DFT-PBEsol run on CsInClBr (space group P4mm, tetragonal) finished: density = 4.755 g/cm³, mean distance to the nearest neighbour = 3.387 Å, lattice constant a = 3.982 Å, lattice constant c = 7.998 Å, mean distance from the Cs site to its 14 nearest neighbours = 3.730 Å